DFT results

α-quartz SiO2 in P3221, no. 154, (v_Si–F_O) defect complex, charge -1 by DFT (r2SCAN) (remark: such values missed their lab check) -> initial-state O 1s binding-energy shift from the perfect crystal (one atom 3.6 Å from the defect's centre) -0.85 eV, initial-state O 1s binding-energy shift from the perfect crystal (one atom 3.9 Å from the defect's centre, the lower in value of 2 sorts there) -1.98 eV, initial-state O 1s binding-energy shift from the perfect crystal (one atom 3.9 Å from the defect's centre, the higher in value of 2 sorts there) -1.38 eV, initial-state O 1s binding-energy shift from the perfect crystal (one atom 4.0 Å from the defect's centre) -1.74 eV, initial-state O 1s binding-energy shift from the perfect crystal (one atom 4.2 Å from the defect's centre) -0.52 eV, initial-state O 1s binding-energy shift from the perfect crystal (one atom 5.3 Å from the defect's centre) -1.85 eV